DFT results

crystal, space group, system, theory, calculated band gap [eV], experiment
ScVFe2C, "P4/mmm, No. 123", -, DFT-HSE06, 0.00, -
Ti2VPtN, "P4/mmm, No. 123", "-1.5% (110) biaxial strain, out-of-plane dimension fixed", SCAN, 0.00, -
ordered Ba0.5Ca0.5Mn2Sb2, "Pm, No. 6", cell parameters taken from BaCaMn4Bi4, DFT-HSE06, 0.00, -
PtS2Cl6, "P-1, No. 2", under 1 GPa, TASK, 2.34, -
ordered Ga0.5Al0.5P0.5Sb0.5, "P3m1, No. 156", -, DFT-r2SCAN, 0.00, -
Ti3C2As, "P6_3/mmc, No. 194", -, DFT-PBEsol, 0.00, -
C6H8Cl2N2Ni, P2/c, at 1.5 GPa, B3LYP, 3.67, -
BaIr2Ga5, "Immm, No. 71", -, vdW-DF-C09, 0.00, -
RuCo6Ag3, "P3m1, No. 156", [1-100] axis strained uniaxially by +1.2%, DFT-HSE06, 0.00, -
Ga4In3P5As2, R3m, -3% biaxial strain in the (0001) plane, DFT-HSE06, 1.03, -
Ni3Ag6InSb, "Cm, No. 8", [010] axis strained uniaxially by -0.5%, SOGGA, 0.00, -
AlB5N5As, "P-6m2, No. 187", -, r2SCAN+rVV10, 0.48, -
Hf4SnS7Se3, "P3m1, No. 156", "uniaxially strained by +2.4% along [11-20], zero transverse strain", HSE06+D3, 1.28, -
Au2InSeS2, "Cc, No. 9", -, DFT-r2SCAN, 0.00, -
α-PbO2-type GeO2, -, -1% biaxial strain parallel to (010), DFT-r2SCAN, 2.86, "unstrained GeO2 (amorphous): optical gap = 5.6 eV (absorption edge, fused glass)"
alpha-SnSe, "Pnma, No. 62", -, rev-vdW-DF2, 0.52, band gap = 0.9 eV (approximate)
Ta3W4, "R3m, No. 160", -, DFT-r2SCAN, 0.00, -
PtAu4Cu3, "Pmmm, No. 47", cell parameters taken from NiAu4Cu3, DFT-HSE06, 0.00, -
Mg2Al2Se5, "P-3m1, No. 164", under 3 GPa, HSE06+D3, 2.35, -
TiTaRe3, "Fmm2, No. 42", under 10 GPa, AM05, 0.00, -
Ti5Se4, I4/m, at 5 GPa, DFT-PBEsol, 0.00, -
Ca2Ge3O8, C2/m, -, TPSS, 3.50, -
ScCsSe2, "R-3m, No. 166", -, AM05+U, 1.19, -
AlBiO3, "C2/m, No. 12", "+2% (001) biaxial strain, out-of-plane dimension fixed", r2SCAN+D3(BJ), 3.04, -